| Compound | Case | Functional | Remark | Result |
|---|---|---|---|---|
| hydroxylated (0001) surface of α-quartz SiO<sub>2</sub> with 9.7 geminal Si-OH groups per nm² | etch step (*O)2SiF2 + PF5(g) → (*O)SiF3 + *OPF4 (PF5 breaking the Si-O back bond), in-plane cell area of 1.44 nm² | rev-vdW-DF2//r2SCAN+rVV10 | not checked against measurements | E<sub>ads</sub> = E(surface + reactant) − E(surface) − E(reactant) -0.36 eV; E<sub>rxn</sub> (product minus isolated reactants) 2.21 eV; reaction energy ΔE at the best site identified (product minus isolated reactants) 2.16 eV |
| Si(111), with one H on each top Si atom | etch step (*Si)SiH(OH)2 + H2O(g) → *SiH + SiH(OH)3(g) (H2O breaking the last Si-Si back bond), 1.15 nm² cell | ωB97M-V//r2SCAN+rVV10 with a CCSD(T) cluster correction | not checked against measurements | E<sub>ads</sub> of the reactant prior to reaction (more negative = stronger binding) -0.38 eV; ΔE<sub>r</sub> from isolated reactants to desorbed products -0.91 eV; ΔE from separated reactants to adsorbed products, prior to desorption -1.14 eV; desorption energy of the product molecule 0.23 eV |